DFT results

formula & symmetry & system & functional & remark & result \\
\hline
Pt2SnSiSe2 & P21 & temperature: 900, bands: hse06, carriers: holes, doping: 19 & strained cells' stresses (r2SCAN+rVV10) & - & longitudinal elastic stiffness given to AMSET 224 GPa \\
half-Heusler SnCoV & F$\bar{4}$3m & temperature: 300, bands: hse06, carriers: holes, doping: 19 & AMSET without the carriers' screening of phonons (r2SCAN's bands fitted to HSE06's, with spin-orbit coupling) & - & Seebeck coefficient calculated with AMSET at 300 K and a hole concentration of 10¹⁹ cm⁻³ 516 μV K⁻¹; (S²σ)_max for hole doping (AMSET, T = 300 K) 81.8 μW/(cm K²); (S²σ)_max for hole doping along the highest-PF axis (AMSET, T = 300 K) 81.8 μW/(cm K²); best-to-worst-axis S²σ ratio at 300 K from AMSET, at the hole concentration that maximises the best-axis S²σ 1.0; peak p-type ZT at 300 K with an assumed lattice thermal conductivity 1.23 \\
Hf$_4$PtK$_4$O$_{12}$(01$\bar{1}$2) surface & P$\bar{3}$m1 & - & DFT (r2SCAN) & may be polar & surface energy γ 1.2 J/m^2 \\
Pt2CrSe2 & P2/c & - & r2SCAN+rVV10 & - & formation enthalpy -0.2 eV/atom \\
SnZrO$_3$ & R$\bar{3}$ & - & DFT (r2SCAN) & - & calculated energy gap 2.6 eV \\
AgGaGeSiP4 & I-4 & - & DFT (r2SCAN) & - & total magnetic moment per atom 0.0 μB/atom \\
BiScO3 & R3c & - & DFT (r2SCAN) & - & density ρ 7.27 g cm⁻³; energy above the convex hull of competing phases 27 meV atom⁻¹; energy of cohesion 5.51 eV/atom \\
Bi$_6$SnSb$_2$Se & C2 & - & r2SCAN+rVV10 & - & elastic shear modulus 17 GPa; Young modulus 46 GPa \\
ZnCdMgAs$_2$ & P3m1 & - & hybrid DFT (HSE06) & - & calculated energy gap 0.6 eV \\
GaCsP$_2$ & P2$_1$2$_1$2$_1$ & - & DFT (r2SCAN) & - & total magnetic moment per atom 0.0 μB/atom \\
SF$_7$B & P2$_1$3 & - & r2SCAN+rVV10 & - & density ρ 1.73 g cm⁻³; energy above the convex hull of competing phases 35 meV atom⁻¹; energy of cohesion 4.05 eV/atom \\
Mo$_2$V$_3$RbO$_{14}$ & Cm & - & DFT (r2SCAN) & - & calculated energy gap 2.4 eV \\
Zn2Te3I4 & P-3m1 & - & Meep, on r2SCAN+D4 with the gap of HSE06 & - & wire-grid polarisation extinction ratio for 193 nm light 33.4 dB; wire-grid transmittance T at λ = 193 nm 27 % \\
AlCo$_4$Fe & C2/m & - & DFT (r2SCAN) & - & formation enthalpy -0.2 eV/atom \\
Hf$_3$ScC$_4$ & Pm$\bar{3}$m & - & DFT-PBEsol & - & density ρ 10.69 g cm⁻³; energy above the convex hull of competing phases 48 meV atom⁻¹; electronic DOS g(E$_F$) 0.26 per eV per atom \\
GaO & Imm2 & temperature: 300 & hybrid DFT (HSE06) & - & highest principal lattice thermal conductivity at 300 K from the Peierls–Boltzmann equation with the HSE06 hybrid functional 48.30 W/(m K); HSE06-BTE average κ$_{lat}$ at 300 K with no isotope scattering 37.40 W/(m K); relative contribution of four-phonon processes to the scattering of heat-carrying modes at 300 K, from the Boltzmann transport equation with HSE06 7.9 %; phonon mean free path at 50% cumulative lattice thermal conductivity at 300 K (BTE, HSE06) 87.1 nm; phonon thermal conductivity along a at 300 K from the BTE with HSE06 force constants 48.30 W/(m K); κ$_L$ along b at 300 K (BTE, HSE06) 26.36 W/(m K) \\
NiGeTe & Pbca & - & DFT (r2SCAN) & - & bulk modulus K 97 GPa \\
Bi$_3$Sr & C2/m & - & DFT (r2SCAN) & - & total magnetic moment per atom 0.0 μB/atom \\
PdGeO4 & Cmmm & - & DFT (r2SCAN) & - & volume 10 Å3/atom \\
AgAuInSb & P3m1 & - & DFT (LDA) & - & volume 22 Å3/atom \\
Li2MgHf6Zr3N12 & P-3m1 & - & DFT (r2SCAN) & - & photon-energy span of the optically clear window above the lowest-lying plasmon mode 0.32 eV; bandwidth of hyperbolic dispersion 0.00 eV; C* 26; CIE L* 37; a* value 24; CIELAB b* -10 \\
NaLiYScSeS3 & R3m & (10-14) surface & DFT (r2SCAN) & - & surface energy γ 0.6 J/m^2 \\
Ga$_2$BeO$_4$ & Pnma & carriers: electrons & hybrid DFT (HSE06) & - & HSE06 electron effective mass along the lightest direction 0.28 m_e; HSE06 electron effective mass along the heaviest direction 0.36 m_e; m*$_{DOS}$,e (HSE06) 0.32 m_e; assured HSE06 electron DOS effective mass 0.32 m_e; N$_v$*K* (electrons, HSE06) 1; assured electron complexity factor (HSE06) 1 \\
AlW$_2$Si$_3$ & P4mm & - & DFT (r2SCAN) & - & volume 14 Å3/atom \\